Calculated properties

diamond cubic Si (Fd-3m), B on Si's site next to Pt on Si's site, charge 0, spin 1/2, about C3v symmetry, nucleus: Pt with 1 B at 2.16 Å and 3 Si at 2.38 Å, part of the defect, 2.16 Å from the atom with the most spin; HSE06 (remark: transition-metal guests' couplings missed their lab check); principal ¹⁹⁵Pt hyperfine value (smallest in size): 1170 MHz; principal ¹⁹⁵Pt hyperfine value (middle in size): 1170 MHz; principal ¹⁹⁵Pt hyperfine value (largest in size): 1974 MHz; core-polarization part of the isotropic ¹⁹⁵Pt hyperfine coupling: 21.7 MHz